When a neutral Nb-on-Ti antisite in NbTiS4 (space group P-6m2) (24-atom cell, from the pure elements) is calculated with PET-OMat-S (machine-learned potential) (remark: doubtful: it includes the strain energy of another functional's geometry), the E$_{form}$ is 0.6 eV. When the neutral H interstitial (H$_\text{i}$) in Sn$_3$SiO$_8$ (space group Cmmm, No. 65) (24-atom cell, μ$_i$ = μ$_i$(pure element)) is calculated with SevenNet-0 (machine-learned potential), the E$_{form}$ is 0.6 eV. When a neutral Se antisite on the Pt site (Se$_\text{Pt}$) (next to 3 S and 3 Se) in Pt$_3$S$_2$Se$_4$ (space group P$\bar{3}$m1, No. 164) (36-atom cell, μ$_i$ = μ$_i$(pure element)) is calculated with r2SCAN meta-GGA (remark: doubtful: it includes the strain energy of another functional's geometry), the E$_{form}$ is 2.4 eV. When the neutral Cu interstitial (Cu$_\text{i}$) in PbBi$_2$Te$_4$ (space group R3m, No. 160) (28-atom cell, μ$_i$ = μ$_i$(pure element)) is calculated with DFT-LDA (remark: doubtful: it includes the strain energy of another functional's geometry), the E$_{form}$ is 0.9 eV.